DFT results

Compound, Symmetry, Case, Theory, Result
Cd5SeTe4, R3m, under biaxial strain of -1% in the (0001) plane, HSE, lowest zone-center optical phonon frequency (negative if imaginary) 22.09 cm-1
Rb5NaO2Te, P4/mmm, -, HISS, lowest zone-center optical phonon frequency (negative if imaginary) 46.17 cm-1
Al2B3N5, R3m, -0.75% biaxial strain in the (0001) plane, GGA-PBEsol, lowest zone-center optical phonon frequency (negative if imaginary) 132.8 cm-1; directionally averaged lattice thermal conductivity κ_L at room temperature 98.78 W m⁻¹ K⁻¹; lattice contribution to the thermal conductivity normal to the c axis at room temperature 125.6 W m⁻¹ K⁻¹; average κ_L at room temperature (isotopically pure) 103.7 W m⁻¹ K⁻¹
TaMoSe2Te2, P3m1, "+1.6% biaxial strain in the (0001) plane, other dimensions held", rVV10, lowest zone-center optical phonon frequency (negative if imaginary) 17.17 cm-1